Simulation summary

Q: What does BEEF-vdW give for Al2SnTe in I-42d?
A: The hole mass (harmonic mean over directions) is 0.211 m_e, the shear modulus (Hill average) is 22.62 GPa, the Young's modulus (Hill average) is 56.95 GPa, the elastic constant C11 is 59.74 GPa, the elastic constant C12 is 30.17 GPa and the elastic constant C13 is 28.15 GPa.

Q: What does HISS give for the (010) Pd6ZnIn5 surface in C2/m (thickness t = 6.8 Å) (remark: doubtful: it includes the strain energy of another functional's geometry)?
A: The surface energy is 0.96 J/m².